Computed values

ωB97X-D3(BJ) gives the transition state of the gas-phase silylation Rh(hfac)(CO)2 + SiHCl3 → Rh(SiCl3)(CO)2 + Hhfac (singlet path, step 2 of 2; Hhfac: hexafluoroacetylacetone (enol), hfac: hexafluoroacetylacetonate) a r_H–O (bond formed during the reaction) of 1.80 Å and a bond order (Mayer) of the H–O bond formed on going from reactants to products of 0.05.
ωB97X-D3(BJ) gives the reactant complex of the gas-phase reaction Ru(acac)2(CO)2 + C6H5OH → Ru(OC6H5)(acac)(CO)2 + Hacac (singlet; second reactant: a molecular model of a phenolic hydroxyl; surface modeled: an oxidised carbon mask, or a resist; Hacac: acetylacetone (enol), acac: acetylacetonate) a r_H–O (bond formed during the reaction) of 1.79 Å and a bond order (Mayer) of the H–O bond formed on going from reactants to products of 0.04.